First-principles data

Formula, Space group, Case, Method, Remark, Result
α-cristobalite SiO2(101) with 4.9 single silanols per nm², -, "etch step (*O)HfF3 + HF(g) → *OH + HfF4(g) (HF breaking the last Hf-O back bond; once the site has reacted with 2 HF; Hf in place of the reacting Si atom; the site also has a dative bond to *OH), 1.63 nm² cell", r2SCAN+rVV10, the reference surface relaxed to a lower form, "ΔZPE‡ (relative to the adsorbed state) 0.04 eV; zero-point energy difference, transition state minus isolated reactants 0.12 eV; vibrational zero-point correction to ΔE_ads of the unreacted molecule 0.08 eV; zero-point correction ΔE_ZPE to the energy of reaction from isolated reactants to isolated products 0.06 eV"
α-trisilicon tetranitride, P31c, "Br_N, 6c Wyckoff site, 3 Si neighbors, mean distance 1.73 Å", DFT-r2SCAN, -, nearest-neighbor Br-Si distance (charge state +2) 2.21 Å; off-center displacement of Br (charge state +2) 0.53 Å; nearest-neighbor Br-Si distance (charge state 0) 2.40 Å; off-center displacement of Br (charge state 0) 1.90 Å; nearest-neighbor Br-Si distance (charge state -1) 2.42 Å; off-center displacement of Br (charge state -1) 2.17 Å
wurtzite AlN, P63mc, interstitial B, r2SCAN with HSE06 band edges, a lower state may be missing; an unsure finite-size correction; the host's gap may be too narrow, (2+/3+) charge transition level above the VBM 2.22 eV; (2+/3+) charge transition level below the CBM 3.38 eV
ordered Hf0.5Zr0.5O2, P2_1, "W_Hf, alloy with ordered site occupancies", DFT-HSE06, -, upper limit of the stable charge-state range 2 e; minimum stable charge q_min -4 e
transition state of the gas-phase reaction Al(CH3CH(CH3)O)(CH3)2 + cyclo[OSiH2OSiH2OSiH2OSiH2] → Al(OSiH2OSiH2OSiH2OSiH2OCH(CH3)2)(CH3)2, -, "singlet path, step 2 of 2; second reactant: a molecular model of a siloxane ring of four Si; surface modeled: silica", ωB97X-D3(BJ), -, d(Si–O) for the bond formed by the reaction 1.83 Å; bond order (Mayer) of the Si–O bond formed on going from reactants to products 0.71
Si(111) whose top-layer Si atoms each carry one F, -, "etch step (*Si)3SiF + Cl(g) → (*Si)2SiClF + *Si• (Cl• breaking the Si-Si back bond), in-plane supercell area: 1.15 nm2", r2SCAN+rVV10, without the halogen atom's spin-orbit coupling, "zero-point energy correction to the reaction energy, from separated reactants to product 0.02 eV"
amorphous InGaO_x (In/Ga = 2/1), -, "O atom (bonded to 2 In and 2 Ga at 1.86 to 2.39 Å), quenched sample no. 1, free of defects", HSE06 on r2SCAN geometries, such values missed their lab check; a learned potential made the glass, ¹⁷O quadrupole coupling constant (C_Q) 3.44 MHz
"initially bare bixbyite In2O3(111), after replacing 3.4 O per nm² by S", -, "reaction O(surface) + H2S(g) → S(surface) + H2O(g), 1.78 nm² cell", rev-vdW-DF2//r2SCAN+rVV10, not checked against measurements, average ΔE of reaction over the coverage range from zero to the present coverage -1.13 eV; mean reaction energy between 1.7 nm⁻² and this coverage -1.03 eV